Computed values

## monoclinic O8 Sr3 Ta2 (space group C2/m, no. 12), spin-restricted
HSE06 results
atomic volume: 16.0 Å3/atom

## orthorhombic Co1 Pr4 Sn8 (space group Pmm2, no. 25)
r²SCAN results
atomic volume: 27.2 Å3/atom

## orthorhombic Fe1 Ga1 Mg1 O4 (space group Imma, no. 74)
r²SCAN+U results
max. atomic moment: 4.03 μB
saturation magnetic polarisation J$_s$: 0.00 T
FM stabilisation energy against the most favourable competing order: -10 meV per magnetic atom

## alpha-molybdenum digermanide
G₀W₀@HSE06 with spin-orbit coupling results
E$_{inv}$ (G0W0, negative for inverted bands): -0.88 eV
G₀W₀ margin of the topological class: 0.15 eV

## LiSiB (space group P63mc)
the RPA on formation and cohesion (on r²SCAN's orbitals) results
energy of formation from the elements within the RPA: -0.11 eV atom⁻¹
cohesive energy E$_{coh}$ from ACFDT-RPA: 3.94 eV atom⁻¹

## Ti4MoCo (space group Amm2), (113) surface
r²SCAN results
surface energy γ: 2.21 J/m^2

## Pd7Zn (space group Fm-3m), (111) surface
r²SCAN results
surface energy γ: 1.49 J/m^2

## Sc2ZrCo (space group Pnma)
r²SCAN results
magnetization M: 0.00 μB/atom